First-principles data

compound & space group & system & method & result \\
\hline
(0001) Br6 Ca2 Cd1 surface & #148 & against: CdTe & band alignment (HSE06, as a correction to r2SCAN+rVV10) & barrier for electrons from CdTe by HSE06 at the most stable face 0.70 eV; barrier for holes from CdTe by HSE06 at the most stable face 2.33 eV; limiting barrier from CdTe by HSE06 0.70 eV \\
Ge2 Li6 O9 Sn1 & #12 & - & DFT (r2SCAN) & density 4.65 g/cm³; energy above competing phases 11 meV/atom; cohesive energy 4.66 eV/atom \\
alpha-BaZn2As2 & Pnma & - & DFT (r2SCAN) & density 5.99 g/cm³; energy above competing phases -113 meV/atom; cohesive energy 2.98 eV/atom \\
MoS2: monolayer MoS2 with 3 O and 1 Si added, structure 7c0b4d & - & - & PBEsol & energy from the start 0.59 eV \\
Ac1 Ga1 Ir1 Sn2 & #129 & - & DFT (r2SCAN) & volume 24 Å³/atom \\
Rb2ScInO4 & Pm & - & DFT (r2SCAN) & volume 15 Å³/atom \\
(041) Ba2 Rh1 surface & #63 & - & DFT (PBE) & surface energy 0.2 J/m2 \\
As4 S4 Se2 Ti3 & #164 & - & DFT (r2SCAN) & volume 23 Å³/atom \\
B2 F2 O3 Sn1 & #157 & gap: HSE06 & the Bethe-Salpeter equation (on r2SCAN's bands) & binding energy of the lowest singlet exciton by the Bethe-Salpeter equation 0.924 eV; height of the first bright exciton above the lowest singlet 0.000 meV; total oscillator strength of the first bright exciton 9.64 per nm³; best-polarised oscillator strength of the first bright exciton 14.5 per nm³; height of the lowest singlet exciton above the lowest triplet 1429.4 meV \\
CsCu4TeSe2 & P21/m & - & DFT (r2SCAN) & density 6.21 g/cm³; cohesive energy 3.36 eV/atom; states at Fermi level 0.424 per eV per atom \\
Si1 Te6 Zn4 & #113 & - & r2SCAN+rVV10 & volume 29 Å³/atom \\
Na2Ba2Ta3O10 & I4/mmm & (001) surface & DFT (r2SCAN) & surface energy 0.7 J/m2 \\